PBE+U gives GeCO<sub>4</sub> (space group F-43m) a mean electron mass of 0.53 electron masses.
LDA predicts that Cs2PbSnI6 (space group Pmc21) has a mean electron mass of 0.46 electron masses.
PBEsol gives Ga<sub>6</sub>P<sub>5</sub>As (space group P3m1) (remark: doubtful) a mean electron mass of 0.32 electron masses.
WC gives cubic perovskite ZrPbO<sub>3</sub> a mean electron mass of 0.27 electron masses.
r²SCAN predicts that cubic perovskite ZrBaO<sub>3</sub> (-1.6% uniaxial strain along [110]) has a mean electron mass of 0.49 electron masses.
PBE predicts that MnO2 (space group P42nm) has a mean electron mass of 1.37 electron masses.
r2SCAN+D3(BJ) gives SnZrSSe<sub>3</sub> (space group P3m1) (+2.4% biaxial strain in the (0001) plane, other dimensions held) a mean electron mass of 0.46 electron masses.
r²SCAN predicts that Y2Ti2O5Se2 (space group I4/mmm) (at 4 GPa) has a mean electron mass of 0.85 electron masses.
rev-vdW-DF2 predicts that W<sub>3</sub>MoS<sub>6</sub>Se<sub>2</sub> (space group Cm) (-0.8% uniaxial strain along [001]) (remark: doubtful) has a mean electron mass of 0.52 electron masses.
PBE gives YInAlN3 (space group P21) a mean electron mass of 0.39 electron masses.
PBE gives ZrCa<sub>4</sub>O<sub>6</sub> (space group R-3c) (remark: doubtful) a mean electron mass of 1.34 electron masses.
r²SCAN gives Ba2LaNbO6 (space group C2/m) a mean electron mass of 0.82 electron masses.
PBEsol gives SiGe (space group P21/m) (+1% biaxial strain in the (001) plane) (remark: doubtful) a mean electron mass of 0.26 electron masses.
RPBE predicts that SiCO4 (space group Cc) has a mean electron mass of 0.72 electron masses.
GFN1-xTB (tight binding) predicts that PbSi<sub>2</sub>N<sub>4</sub> (space group Pm) has a mean electron mass of 1.01 electron masses.
PBE predicts that an ultrathin sheet of Sn<sub>3</sub>ZrS<sub>8</sub> (-1.5% uniaxial strain in its plane, at right angles to a shortest lattice vector) has a mean electron mass of 0.36 electron masses.
LDA predicts that Cd4HgS5 (space group Imm2) (+2% biaxial strain in the (001) plane) has a mean electron mass of 0.06 electron masses.
PBE gives ferroelectric TaLiO<sub>3</sub> (remark: doubtful) a mean electron mass of 0.97 electron masses.
LDA predicts that Cu<sub>2</sub>Ag<sub>3</sub>Cl<sub>5</sub> (space group C2/m) has a mean electron mass of 0.37 electron masses.
PBE predicts that GaAlYLaO<sub>6</sub> (space group R3) (-1.5% biaxial strain in the (0001) plane) has a mean electron mass of 0.65 electron masses.
PBEsol predicts that GeSi<sub>2</sub>N<sub>4</sub> (space group Pm) (at 1.5 GPa) has a mean electron mass of 0.42 electron masses.
GFN1-xTB (tight binding) gives GeSi<sub>2</sub> (space group P-3m1) (-2.4% uniaxial strain along [1-100]) (remark: doubtful: the gap is so narrow that the bands may be inverted) a mean electron mass of 0.32 electron masses.
PBEsol predicts that Sc2AlN3 (space group Cm) has a mean electron mass of 0.57 electron masses.
rSCAN predicts that orthorhombic ZnSiN2 (space group Pna21) has a mean electron mass of 0.32 electron masses.
LDA predicts that Mo<sub>2</sub>AlKO<sub>8</sub> (space group P-3m1) (-2.4% biaxial strain in the (0001) plane) (remark: doubtful) has a mean electron mass of 3.13 electron masses.
PBE predicts that an ultrathin sheet of W<sub>2</sub>S<sub>3</sub>Se (-2% biaxial strain in its plane) (remark: doubtful) has a mean electron mass of 0.62 electron masses.
PBE predicts that NbLaSn<sub>2</sub>O<sub>6</sub> (space group C2/m) has a mean electron mass of 0.41 electron masses.
AM05 predicts that InRhLi<sub>2</sub>O<sub>4</sub> (space group P-3m1) has a mean electron mass of 0.63 electron masses.
rev-vdW-DF2 predicts that NbW2ReS8 (space group Pmm2) has a mean electron mass of 0.67 electron masses.
PBEsol predicts that Zr<sub>2</sub>PbBaO<sub>6</sub> (space group Pmm2) (-1.5% biaxial strain in the (100) plane) has a mean electron mass of 0.71 electron masses.
AM05 predicts that ZrHfGe<sub>2</sub>O<sub>8</sub> (space group C2/m) (+1% uniaxial strain along [010]) has a mean electron mass of 0.32 electron masses.
PW91 predicts that BaNi2P2O8 (space group R-3) (remark: doubtful) has a mean electron mass of 8.52 electron masses.